Calculated properties

| compound | symmetry | system | method | remark | result |
|---|---|---|---|---|---|
| trigonal Cl6 Ir1 Mg1 Rb1 | P312 | - | SevenNet-l3i5 (machine-learned potential) | - | elastic tensor component C44 7.28 GPa; Poisson's ratio (Voigt–Reuss–Hill average) 0.325; v_L (polycrystal) 3.238 km/s; aggregate shear-wave velocity V_S 1.649 km/s; Debye temperature Θ_D from the average sound velocity 179.6 K |
| tetragonal Co3 Ti4 W1 | P4/mmm | - | MACE-MPA-0 (machine-learned potential) | - | frequency of the lowest Γ-point optical mode (negative values denote imaginary frequencies) 59.41 1/cm |
| tetragonal Ir4 Ru5 | I4/mmm | - | HSE06 | doubtful: it includes the strain energy of another functional's geometry | formation enthalpy 0.00 eV atom⁻¹ |
| orthorhombic Hf2 O5 Zn1 | Cmcm | - | MACE-MPA-0 (machine-learned potential) | - | bulk modulus B_0 132 GPa |
| NbSiSb | P4/nmm | (100) surface, 3.6 Å film | PBEsol | - | density of states N(E) averaged over approximately E_F ± 0.2 eV 1.221 states/eV per atom |
| Mo4Se2STe5 | Cm | - | rev-vdW-DF2 | - | volume 23.4 Å3/atom |
| YCrO4 | I41/amd | (110) surface, 10.0 Å film | GAM | doubtful: it includes the strain energy of another functional's geometry | γ_surf 0.66 J m⁻² |
| monoclinic Cd1 Te6 Zn5 | Cm | - | PBEsol | - | calculated E_g 1.06 eV |